Calculated properties

ordered In₀.₅Ga₀.₅Se, isolated sheet | r²SCAN (remark: doubtful) | electron affinity 4.35 eV
rhombohedral Ge₂Bi₂Te₅ (R3m), +1% biaxial strain in the (0001) plane, other dimensions held | rev-vdW-DF2 | mean distance to the nearest neighbour 3.001 Å | shortest distance from Te to its first shell of neighbours 2.862 Å | longest distance from Te to its first shell of neighbours 3.300 Å
hexagonal GaLaGe (P-6m2) | PBE | mean Fermi velocity 4.245 10⁵ m/s
tetragonal NbHfC₂ (P4/mmm) | r²SCAN | formation energy -0.95 eV per atom
rhombohedral NbTa₃Li₂Ag₂O₁₂ (R3) | SevenNet-0 (machine-learned potential) | lowest optical phonon at the zone centre (negative if imaginary) 63.23 cm⁻¹
tetragonal NbTeF₂ (P4/mmm) | PBEsol (remark: without LO-TO splitting) | highest zone-center phonon 536 cm⁻¹
orthorhombic FeCdSeTe (Pmmm), on the lattice of CdFeSTe | PBEsol | density of states within about 0.4 eV of the Fermi level 0.916 states/eV per atom | largest spin moment on one atom 2.879 μB
Cd3Mn2O5 (P-1) | PBE+U | lattice constant a 4.689 Å | lattice constant b 5.705 Å | lattice constant c 5.741 Å